{"compound": "rhombohedral AgCo2Cu", "space_group": "R-3m, rhombohedral", "system": "spins up-up-down-down", "method": "DFT (PBEsol)", "density of states within about 0.4 eV of the Fermi level [states/eV per atom]": 1.470, "largest spin moment on one atom [μB]": 1.372}
{"compound": "cubic GaMn3", "space_group": "Fm-3m, cubic", "method": "DFT (PBEsol)", "remark": "not the ground state", "formation energy [eV per atom]": -0.02}
{"compound": "LaAu2O4", "space_group": "I41/a", "method": "GAM", "calculated band gap [eV]": 0.00}
{"compound": "monoclinic B3O15P3PbSr2", "space_group": "C2, monoclinic", "system": "+1% uniaxial strain along [100]", "method": "DFT (PBEsol)", "remark": "doubtful", "hole mass (harmonic mean over directions) [m_e]": 1.621}
{"compound": "In3Ga5Se5S3", "space_group": "P3m1", "system": "-0.75% biaxial strain in the (0001) plane", "method": "rev-vdW-DF2", "calculated smallest direct gap [eV]": 0.724}
{"compound": "monoclinic CaI4Sn", "space_group": "C2/m, monoclinic", "method": "rev-vdW-DF2", "hole mass (harmonic mean over directions) [m_e]": 0.614, "shear modulus (Hill average) [GPa]": 7.51, "Young's modulus (Hill average) [GPa]": 19.13, "Poisson's ratio (Hill average)": 0.273}
{"compound": "tetragonal PbSe5Zn4", "space_group": "I-4m2, tetragonal", "method": "hybrid DFT (HSE06)", "formation energy [eV per atom]": -0.73}
{"compound": "Ba5Ga5Si", "space_group": "P-6m2", "method": "DFT (r2SCAN)", "formation energy [eV per atom]": -0.50}
{"compound": "Be2Mg3Se2Te3", "space_group": "R3m", "system": "+2% biaxial strain in the (0001) plane, other dimensions held", "method": "hybrid DFT (HSE06)", "electron effective mass [electron masses]": 0.24}
{"compound": "tetragonal EuO6SrTi2", "space_group": "I-42m, tetragonal", "method": "DFT (PBEsol)", "formation energy [eV per atom]": -3.31}
{"compound": "Au5AgP", "space_group": "P4/mmm", "method": "DFT (r2SCAN)", "remark": "doubtful: two programs disagree under PBEsol", "reflectance at 589 nm [%]": 65.78, "extinction coefficient at 589 nm": 3.693, "refractive index at 193 nm": 1.334}
{"compound": "triclinic BaCaPbSe4Sr", "space_group": "P-1, triclinic", "system": "P-1 order", "method": "hybrid DFT (HSE06)", "calculated band gap [eV]": 2.81}